{"formula": "tetragonal La₄Ag₃Cu(110) surface", "sg": "P4/mmm", "case": "7.8 Å film", "xc": "HSE06", "density of electronic states g(E) within roughly 0.2 eV on either side of the Fermi level [states/eV per atom]": 0.808}
{"formula": "cubic VCr₂Mn(110) surface", "sg": "F4̄3m", "case": "4.0 Å film", "xc": "PBEsol", "remark": "doubtful", "density of electronic states g(E) within roughly 0.2 eV on either side of the Fermi level [states/eV per atom]": 1.104, "spin polarisation of the electronic states near the Fermi level [%]": -9.55, "highest spin moment of any atom [μB]": 1.141}
{"formula": "tetragonal Fe₃Co₂Ni", "sg": "P4mm", "xc": "PBEsol", "density of electronic states g(E) within roughly 0.2 eV on either side of the Fermi level [states/eV per atom]": 1.309, "spin polarisation of the electronic states near the Fermi level [%]": -19.46, "GH [GPa]": 52.55, "polycrystalline Young's modulus (Hill) [GPa]": 142.5, "elastic constant C11 [GPa]": 337.8, "elastic constant C12 [GPa]": 66.63}
{"formula": "FePd2Zn", "case": "(110) film, about 8 Å thick, with In for the outermost Zn", "xc": "TM", "remark": "doubtful", "density of electronic states g(E) within roughly 0.2 eV on either side of the Fermi level [states/eV per atom]": 0.575, "spin polarisation of the electronic states near the Fermi level [%]": -52.11}
{"formula": "tetragonal YZnGa₃(100) surface", "sg": "I4mm", "case": "8.3 Å film", "xc": "LDA", "density of electronic states g(E) within roughly 0.2 eV on either side of the Fermi level [states/eV per atom]": 0.334}
{"formula": "monoclinic AgAl(100) surface", "sg": "C2/m", "case": "12.2 Å film", "xc": "r²SCAN-L", "density of electronic states g(E) within roughly 0.2 eV on either side of the Fermi level [states/eV per atom]": 0.382}
{"formula": "monoclinic Y₂Cu₂O₅", "sg": "C2/m", "xc": "LDA", "density of electronic states g(E) within roughly 0.2 eV on either side of the Fermi level [states/eV per atom]": 0.298}
{"formula": "PtNi5Al6", "sg": "Cmmm", "case": "(010) surface, 12.3 Å film", "xc": "r2SCAN", "density of electronic states g(E) within roughly 0.2 eV on either side of the Fermi level [states/eV per atom]": 0.434}
{"formula": "tetragonal TaCu(101) surface", "sg": "P4/nmm", "case": "10.4 Å film", "xc": "rVV10", "density of electronic states g(E) within roughly 0.2 eV on either side of the Fermi level [states/eV per atom]": 0.804}
{"formula": "NbW2S3Te3", "sg": "Cm", "xc": "TASK", "density of electronic states g(E) within roughly 0.2 eV on either side of the Fermi level [states/eV per atom]": 0.358}
{"formula": "tetragonal NbFeNi₂(100) surface", "sg": "I4/mmm", "case": "3.6 Å film", "xc": "HSEsol", "density of electronic states g(E) within roughly 0.2 eV on either side of the Fermi level [states/eV per atom]": 0.349, "spin polarisation of the electronic states near the Fermi level [%]": -33.97, "highest spin moment of any atom [μB]": 3.052}
{"formula": "monoclinic AuSn₄Sb(110) surface", "sg": "C2/c", "case": "11.4 Å film", "xc": "MS-PBEl", "density of electronic states g(E) within roughly 0.2 eV on either side of the Fermi level [states/eV per atom]": 0.452}
{"formula": "rhombohedral Y₄C₂Te(112̄0) surface", "sg": "R3̄m", "case": "9.2 Å film", "xc": "r²SCAN+SOC", "density of electronic states g(E) within roughly 0.2 eV on either side of the Fermi level [states/eV per atom]": 0.400}
{"formula": "Sr2PtIn6", "sg": "P-3m1", "case": "(0001) surface, 12.6 Å film", "xc": "HSE06", "remark": "doubtful", "density of electronic states g(E) within roughly 0.2 eV on either side of the Fermi level [states/eV per atom]": 0.570}
{"formula": "hexagonal TiNi₂(101̄0) surface", "sg": "P6₃/mmc", "case": "12.2 Å film", "xc": "HSE06", "density of electronic states g(E) within roughly 0.2 eV on either side of the Fermi level [states/eV per atom]": 0.765}
{"formula": "cubic LiMoOsAl(110) surface", "sg": "F4̄3m", "case": "6.4 Å film", "xc": "vdW-DF-cx", "density of electronic states g(E) within roughly 0.2 eV on either side of the Fermi level [states/eV per atom]": 0.910}
{"formula": "monoclinic MoReS₃Te", "sg": "Pm", "xc": "LDA", "density of electronic states g(E) within roughly 0.2 eV on either side of the Fermi level [states/eV per atom]": 0.599}
{"formula": "TaMoSi", "case": "(010) film, about 12 Å thick ({100} on the underlying tetragonal axes)", "xc": "vdW-DF2", "density of electronic states g(E) within roughly 0.2 eV on either side of the Fermi level [states/eV per atom]": 0.825}
{"formula": "tetragonal BaRuIrGe₂(100) surface", "sg": "I4̄m2", "case": "12.8 Å film", "xc": "r2SCAN", "density of electronic states g(E) within roughly 0.2 eV on either side of the Fermi level [states/eV per atom]": 0.448}
{"formula": "tetragonal Pd₇InGe₂(100) surface", "sg": "I4/mmm", "case": "6.0 Å film", "xc": "HSE06", "remark": "doubtful", "density of electronic states g(E) within roughly 0.2 eV on either side of the Fermi level [states/eV per atom]": 0.270}
{"formula": "tetragonal Cu₃In", "sg": "I4/mmm", "xc": "PBEsol", "density of electronic states g(E) within roughly 0.2 eV on either side of the Fermi level [states/eV per atom]": 0.285, "average vF [10⁵ m/s]": 12.10}
{"formula": "VSnSSe3", "sg": "Pm", "xc": "BEEF-vdW", "density of electronic states g(E) within roughly 0.2 eV on either side of the Fermi level [states/eV per atom]": 0.452, "spin polarisation of the electronic states near the Fermi level [%]": 59.88, "highest spin moment of any atom [μB]": 1.032}
{"formula": "monoclinic Pt₂Pd₂Ni₅(100) surface", "sg": "C2/m", "case": "20.8 Å film", "xc": "N12", "density of electronic states g(E) within roughly 0.2 eV on either side of the Fermi level [states/eV per atom]": 1.638, "spin polarisation of the electronic states near the Fermi level [%]": -59.02, "highest spin moment of any atom [μB]": 0.696}
{"formula": "hexagonal Co₂Sn₃", "sg": "P6₃/mmc", "xc": "HISS", "density of electronic states g(E) within roughly 0.2 eV on either side of the Fermi level [states/eV per atom]": 0.355}
{"formula": "orthorhombic Ba₂AuSe", "sg": "Cmcm", "xc": "r²SCAN+D3(BJ)+SOC", "density of electronic states g(E) within roughly 0.2 eV on either side of the Fermi level [states/eV per atom]": 0.534}
{"formula": "TiPdAl", "sg": "P63/mmc", "case": "(10-10) surface, 3.8 Å film", "xc": "r2SCAN", "density of electronic states g(E) within roughly 0.2 eV on either side of the Fermi level [states/eV per atom]": 1.216}
{"formula": "tetragonal BaMg₂AuSi(100) surface", "sg": "I4mm", "case": "9.1 Å film", "xc": "HSEsol", "density of electronic states g(E) within roughly 0.2 eV on either side of the Fermi level [states/eV per atom]": 0.377}
{"formula": "4H-metallic silver(101̄1) surface", "case": "9.0 Å film", "xc": "MS-PBEl", "density of electronic states g(E) within roughly 0.2 eV on either side of the Fermi level [states/eV per atom]": 0.303}
{"formula": "orthorhombic Re₃Ru", "sg": "Imm2", "xc": "PBEsol", "density of electronic states g(E) within roughly 0.2 eV on either side of the Fermi level [states/eV per atom]": 0.707, "average vF [10⁵ m/s]": 5.029}
{"formula": "Pd6Au2Ag", "sg": "C2/m", "case": "(100) surface, 8.4 Å film", "xc": "r²SCAN+SOC", "density of electronic states g(E) within roughly 0.2 eV on either side of the Fermi level [states/eV per atom]": 1.286}
{"formula": "cubic TiAuZn₂", "sg": "Fm3̄m", "xc": "PBEsol", "density of electronic states g(E) within roughly 0.2 eV on either side of the Fermi level [states/eV per atom]": 0.764, "average vF [10⁵ m/s]": 2.677, "GH [GPa]": 45.59, "polycrystalline Young's modulus (Hill) [GPa]": 123.6, "elastic constant C11 [GPa]": 168.5, "elastic constant C12 [GPa]": 129.3}
{"formula": "tetragonal Nb₂MnSi₂", "sg": "P4/mbm", "xc": "HSE06", "remark": "not the ground state", "density of electronic states g(E) within roughly 0.2 eV on either side of the Fermi level [states/eV per atom]": 0.311, "spin polarisation of the electronic states near the Fermi level [%]": 57.25, "highest spin moment of any atom [μB]": 3.924}